crystal; case; theory; remark; result
H-terminated Si(111) (one H per top-layer Si atom); "O atom (in C2H2F3O2; bonded to C, and to Si of the surface) of reacted CF3COOH (turned into C2H2F3O2 (with H from the slab, on Si)), adsorption density 0.87 nm⁻²"; r2SCAN+rVV10; other products may be lower; "oxygen–carbon bond length 1.40 Å; adsorbate–substrate bond distance d(O–Si) 1.68 Å; Δz above the uppermost heavy atom of the adsorbate-free surface 1.7 Å"
germanium (100) surface in the 2×1 reconstruction with one hydrogen atom bonded to each dimer atom; "O atom (in C4H10AlO; bonded to C and Al) of the adsorbed product of the step Ge-H* + AlMe2(OiPr) → Ge-AlMe(OiPr)* + CH4, adsorption density 0.78 nm⁻²"; r2SCAN+rVV10; the product may have lower forms; "oxygen–carbon bond length 1.42 Å; oxygen–aluminum bond length 1.69 Å; Δz above the uppermost heavy atom of the adsorbate-free surface 3.5 Å"
pristine tantalum (110) substrate; "O atom (in CH2O; bonded to C, and to 2 Ta of the surface) of the adsorbed product of the step OMe* → H2C=O* + H* (earlier: OMe is adsorbed alone), adsorption density 0.81 nm⁻²"; r2SCAN+rVV10; the product may have lower forms; "oxygen–carbon bond length 1.48 Å; shortest O–Ta bond length to the surface 2.08 Å; maximum O–Ta bond distance to the substrate 2.16 Å; Δz above the uppermost heavy atom of the adsorbate-free surface 1.5 Å"
bare Ru(0001); "O atom (bonded to C, and to Ru of the surface; one of 2 alike) of intact adsorbed Co(CO)3(NO), coverage 0.99 per nm²"; r2SCAN+rVV10; partly dissociated, with a bond stretched by over 18%; "oxygen–carbon bond length 1.22 Å; adsorbate–substrate bond distance d(O–Ru) 2.24 Å; Δz above the uppermost heavy atom of the adsorbate-free surface 2.2 Å"